Computed values

Within SG4, Nb3Ti5C8 in R3m is found to have a DOS near EF (about ±0.4 eV) of 0.275 states/eV per atom.
TaMn3Ni12 in P4/mmm was studied in DFT-PBEsol, where its DOS near EF (about ±0.4 eV) equals 0.909 states/eV per atom, its spin polarization near EF equals 20.19 %, its shear modulus (VRH average) equals 107.7 GPa, its VRH-averaged elastic modulus E equals 276.4 GPa, its single-crystal elastic constant C11 equals 306.4 GPa and its single-crystal elastic constant C12 equals 165.8 GPa.
The point defect Ge_Bi in MgAgBi in P4/nmm (on 1 of 8 sublattice sites) was studied in DFT (LDA), where its DOS near EF (about ±0.4 eV) equals 0.243 states/eV per atom.
Within optB88-vdW, Cu3Ag3Sn2Sb2 in Pm (remark: doubtful) is found to have a DOS near EF (about ±0.4 eV) of 0.386 states/eV per atom.
ordered TiMoS0.5Se3.5 in P3m1 was studied in GFN1-xTB (tight binding) (remark: doubtful: it relaxed to a cell whose proportions differ from the given one's by over 8%), where its DOS near EF (about ±0.4 eV) equals 0.627 states/eV per atom.
Within hybrid DFT (HSE06), the point defect Co_Cu in CsNpCuS3 in Cmcm (on 1 of 6 sublattice sites) is found to have a DOS near EF (about ±0.4 eV) of 0.001 states/eV per atom, a total spin moment per cell of 20 μ_B and a largest on-site spin moment of 2.910 μ_B.
Within hybrid DFT (HSE06), the point defect N_C (site 4 of 5) in Nb4W2C5 in C2 (on 1 of 15 sublattice sites) is found to have a DOS near EF (about ±0.4 eV) of 0.336 states/eV per atom.
Zr3Nb2CN4 in Cm was studied in DFT-PBEsol, where its DOS near EF (about ±0.4 eV) equals 0.346 states/eV per atom.
Within rev-vdW-DF2, Mg substituting for Ca in Ca2PtAl3 in R-3m (25% Mg) is found to have a DOS near EF (about ±0.4 eV) of 0.433 states/eV per atom.
Within hybrid DFT (HSE06), Y6Cu18ZnGa11 in R32 is found to have a DOS near EF (about ±0.4 eV) of 0.382 states/eV per atom.
VRh2Ga in P4/mmm was studied in DFT (r2SCAN), where its DOS near EF (about ±0.4 eV) equals 0.640 states/eV per atom.
Sr2Ni4SnSb3 in P-4m2 was studied in vdW-DF-cx, where its DOS near EF (about ±0.4 eV) equals 0.615 states/eV per atom.
NiPd5Fe2 in I4/mmm was studied in hybrid DFT (HSE06), where its DOS near EF (about ±0.4 eV) equals 0.400 states/eV per atom, its spin polarization near EF equals -47.77 % and its largest on-site spin moment equals 3.769 μ_B.
The point defect v_Se^{0} (site 8 of 9) in Hf4TaSSe9 in P1 (30-atom host supercell) was studied in rVV10, where its DOS near EF (about ±0.4 eV) equals 0.231 states/eV per atom.
Within DFT (r2SCAN), the point defect v_La^{0} (next to 1 Ir) in La5IrGa2 in Pbam (32-atom host supercell) is found to have a DOS near EF (about ±0.4 eV) of 0.942 states/eV per atom.
The point defect v_Se^{0} (site 4 of 4) in NbMo3Se8 in P-6m2 (36-atom host supercell) was studied in r²SCAN+D3(BJ), where its DOS near EF (about ±0.4 eV) equals 0.265 states/eV per atom.
Within DFT (r2SCAN), CaCu4Al7Pb in P1 (distant dopant pair) (remark: doubtful: the cells may differ in a second way, such as a distortion that only some of them made, so their differences needn't come from the stated change) is found to have a DOS near EF (about ±0.4 eV) of 0.267 states/eV per atom.
Within DFT-PBEsol, the point defect Fe_Au in AuAl in Pnma (Fe doping level: 6.25%) is found to have a DOS near EF (about ±0.4 eV) of 0.265 states/eV per atom, a spin polarization near EF of -13.04 % and a largest on-site spin moment of 1.260 μ_B.
Within vdW-DF-C09, the point defect v_Sr^{0} in Sr2Au3AgGa4 in P-4m2 (30-atom host supercell) is found to have a DOS near EF (about ±0.4 eV) of 0.447 states/eV per atom.
Sc2Fe3Ir in R-3m was studied in HSEsol, where its DOS near EF (about ±0.4 eV) equals 0.259 states/eV per atom, its spin polarization near EF equals -5.63 % and its largest on-site spin moment equals 2.949 μ_B.
Within N12, ScZr2Rh4Zn in R-3m is found to have a DOS near EF (about ±0.4 eV) of 0.595 states/eV per atom.
Within r²SCAN+SOC, Pd2B in Pnnm is found to have a DOS near EF (about ±0.4 eV) of 0.255 states/eV per atom.
Within DFT-PBEsol, Ni5Co2Cu4 in Cm is found to have a DOS near EF (about ±0.4 eV) of 1.132 states/eV per atom, a spin polarization near EF of -62.36 %, a largest on-site spin moment of 1.718 μ_B and an energy of mixing ΔE_mix (reference states: Ni5Cu6 and Ni5Co6, both in space group C2/m) of 53.67 meV/atom.
Al substituting for Fe in cubic perovskite SrFeO3 in Pm-3m (1 in 8) was studied in hybrid DFT (HSE06), where its DOS near EF (about ±0.4 eV) equals 0.059 states/eV per atom, its total spin moment per cell equals 27 μ_B and its largest on-site spin moment equals 3.770 μ_B.
Nb5Se2 in I4/mmm was studied in GFN1-xTB (tight binding) (remark: doubtful: it relaxed to a cell whose proportions differ from the given one's by over 8%), where its DOS near EF (about ±0.4 eV) equals 1.745 states/eV per atom.
Within DFT (r2SCAN), TaMn2Fe2Cd in C2 is found to have a DOS near EF (about ±0.4 eV) of 0.800 states/eV per atom, a spin polarization near EF of -16.52 % and a largest on-site spin moment of 2.308 μ_B.
Within DFT (r2SCAN), the point defect Be_Sn in IrSn2 in Fm-3m (Be doping level: 12.5%) is found to have a DOS near EF (about ±0.4 eV) of 0.463 states/eV per atom.
Within DFT (r2SCAN), the point defect Hf_Ti in TiSi2 in C2/c (on 1 of 10 sublattice sites) is found to have a DOS near EF (about ±0.4 eV) of 0.263 states/eV per atom.
The point defect Na_Ca (20-fold site) in Ca3Pd2Au7 in C2/m (on 1 of 9 sublattice sites) was studied in vdW-DF-C09, where its DOS near EF (about ±0.4 eV) equals 0.357 states/eV per atom.
Within DFT-PBEsol, the point defect P_i^{0} in BaRu2AsP in I4mm (25-atom host supercell) is found to have a DOS near EF (about ±0.4 eV) of 0.352 states/eV per atom.
Within DFT (r2SCAN), the point defect Nb_Ni^{0} in Nb2Ni3Si Laves phase (36-atom host supercell) is found to have a DOS near EF (about ±0.4 eV) of 1.071 states/eV per atom.
Within hybrid DFT (HSE06), the point defect v_Pd^{0} (next to 6 Bi) in BaPd2Bi3 in R-3m (24-atom host supercell) is found to have a DOS near EF (about ±0.4 eV) of 0.311 states/eV per atom.